Q: What does r2SCAN meta-GGA give for Cs2Mg3SnP4 (space group Cm, no. 8)?
A: The volume is 28.1 Å³/atom.

Task: estimate the r2SCAN+D4 result for As10Se3 (space group R-3m, no. 166).
Answer: volume 22.7 Å³/atom

Q: What does r2SCAN meta-GGA give for Y2GeAs (space group Cmcm)?
A: The formation energy is -1.38 eV/atom.

Q: What does r2SCAN meta-GGA give for BaErCd4 (space group P6/mmm, no. 191)?
A: The density is 7.25 g/cm³, the energy above competing phases is -12 meV/atom and the states at Fermi level is 0.65 per eV per atom.

Q: What does r2SCAN's bands fitted to HSE06's (with spin-orbit coupling) give for KPt2Se3 (space group R-3m, no. 166)?
A: The band gap of the bands used, in HSE06 with spin-orbit coupling is 1.45 eV.

Q: What does r2SCAN meta-GGA give for a (011)-oriented NaBa2O surface (space group Cmme, no. 67) (remark: perhaps lowered by a distortion)?
A: The surface energy is 0.26 J/m2.

Q: What does r2SCAN meta-GGA give for Ti4ZnN2 (space group Cmcm, no. 63)?
A: The density is 5.51 g/cm³, the energy above competing phases is 16 meV/atom, the cohesive energy is 5.54 eV/atom and the states at Fermi level is 0.34 per eV per atom.

Q: What does r2SCAN meta-GGA give for SrIn2N2 (space group R-3m, no. 166)?
A: The formation energy is -0.46 eV/atom.

Task: estimate the HSE06 hybrid DFT result for Ba2YAlTe5 (space group Cmc2_1, no. 36).
Answer: theoretical least direct gap 1.81 eV

Q: What does r2SCAN meta-GGA give for the (010) surface of Zn2WO4 (space group C2/c)?
A: The surface energy is 0.29 J/m2.

Task: estimate the DD-r2SCANH with spin-orbit coupling result for Hf3SiO8 (space group I-42m).
Answer: theoretical band gap 7.26 eV

Q: What does Meep, on r2SCAN give for Y3AlN2 (space group P63/mmc)?
A: The wire-grid extinction ratio at 365 nm is 13.0 dB and the wire-grid transmittance at 365 nm is 64 %.

Task: estimate the r2SCAN, for the best-conducting or the mean polarisation result for Zr2TaTe6 (space group C2/m, no. 12) (remark: above a zero of ε1 at 0.87 eV that is too damped to count).
Answer: energy of the lowest plasmon for the best-conducting or the mean polarisation 17.20 eV

Q: What does r2SCAN meta-GGA give for VReBe4 (space group F-43m, no. 216)?
A: The volume is 9.6 Å³/atom.

Q: What does r2SCAN+U give for Li4GaCr3O8 (space group P2/m) (remark: without scattering by spins)?
A: The lattice thermal conductivity along a at 300 K by the Boltzmann equation in r2SCAN+U is 11.52 W/(m K), the lattice thermal conductivity along b at 300 K by the Boltzmann equation in r2SCAN+U is 10.90 W/(m K), the lattice thermal conductivity along c at 300 K by the Boltzmann equation in r2SCAN+U is 6.15 W/(m K), the lattice thermal conductivity in its best direction at 300 K by the Boltzmann equation in r2SCAN+U is 11.53 W/(m K) and the mean lattice thermal conductivity with one isotope of each element at 300 K by the Boltzmann equation in r2SCAN+U is 9.37 W/(m K).

Q: What does r2SCAN meta-GGA give for Nd4Zn3Ga (space group R-3m)?
A: The formation energy is -0.41 eV/atom.

Task: estimate the r2SCAN meta-GGA result for LaTc2Ge2 (space group C2/m, no. 12).
Answer: logarithmic mean energy of the phonons that couple in r2SCAN 18.1 meV, London penetration depth without defects in r2SCAN 103 nm, coherence length without defects in r2SCAN 402 nm and product of λ and the phonons' mean square energy in r2SCAN 213 meV²

Task: estimate the r2SCAN meta-GGA result for Fe5Ge2 (space group C2/m).
Answer: magnetic moment 1.87 μB/atom

Task: estimate the DFT (PBEsol) result for Pr2SbO2 (space group I4/mmm, no. 139).
Answer: density 6.64 g/cm³, energy above competing phases -31 meV/atom and states at Fermi level 0.16 per eV per atom

Task: estimate the r2SCANh result for alpha-ZnP2O6.
Answer: static dielectric constant 6.6

Q: What does r2SCAN meta-GGA give for GaSiP (space group R3m)?
A: The bulk modulus is 89 GPa.

Task: estimate the HSEsol result for ordered Mg0.25Cd0.25Zn0.5Te (space group I-42m, no. 121).
Answer: static dielectric constant 9.3

Q: What does PBEsol with the coupling to phonons give for PrPtAl (space group P-62m)?
A: The Sommerfeld coefficient γ is 6.69 mJ/(mol K²).

Task: estimate the r2SCAN+rVV10 result for a (11-23)-oriented KZnAs surface (space group P6_3/mmc, no. 194).
Answer: surface energy 0.62 J/m2

Task: estimate the r2SCAN+rVV10 result for LaMgSi2 (space group I4_1/amd, no. 141).
Answer: formation energy -0.64 eV/atom

Task: estimate the HSE06, on the structure from r2SCAN+U result for quadruple perovskite YMn3Al4O12.
Answer: electronic permittivity in HSE06 4.31

Task: estimate the HSE06 hybrid DFT result for Ca4Fe9O17 (space group C2, no. 5).
Answer: theoretical band gap 0.00 eV

Q: What does r2SCAN meta-GGA give for Sb4PTe7 (space group P-3m1)?
A: The ratio of the second-greatest to the greatest of the three principal plasma energies is 1, the share of sunlight that a flat surface absorbs is 23 %, the transmittance of daylight through a film 10 nm thick is 10 %, the plasmonic quality −ε1/ε2 at 633 nm is 0.80, the reflectance at 633 nm is 79 % and the contrast of the reflectance between polarisations at 633 nm is 2 points.

Q: What does Boltzmann equation in r2SCAN, with Hg's mass set to 65.4 give for Hg3BeS4 (space group I-42m, no. 121) (temperature: 300, grain: 20, mass of: Hg, mass: 65.4)?
A: The mean lattice thermal conductivity at 300 K by the Boltzmann equation in r2SCAN, with one element's mass changed is 0.97 W/(m K), the lattice thermal conductivity in its best direction at 300 K by the Boltzmann equation in r2SCAN, with one element's mass changed is 1.03 W/(m K), the lattice thermal conductivity in its worst direction at 300 K by the Boltzmann equation in r2SCAN, with one element's mass changed is 0.87 W/(m K), the ratio of the best direction's lattice thermal conductivity to the worst's at 300 K by the Boltzmann equation in r2SCAN, with one element's mass changed is 1.19, the mean lattice thermal conductivity with one isotope of each element at 300 K by the Boltzmann equation in r2SCAN, with one element's mass changed is 0.98 W/(m K) and the mean width of the phonons, as a share of their frequency, at 300 K by the Boltzmann equation in r2SCAN, with one element's mass changed is 7.71 %.

Q: What does the bands' velocities (r2SCAN, with PBEsol's spin-orbit correction) give for Pt2In3 (space group P-3m1, no. 164)?
A: The plasma energy in r2SCAN is 5.16 eV.

Q: What does r2SCAN+rVV10 give for the (105) surface of In2PbTe (space group I-42d)?
A: The surface energy is 0.46 J/m2.

Task: estimate the anisotropic Eliashberg theory in r2SCAN result for Sc5Rh15B (space group P4/mmm, no. 123).
Answer: superconducting temperature by anisotropic Eliashberg theory in r2SCAN, with any correction for spin-orbit coupling 1.2 K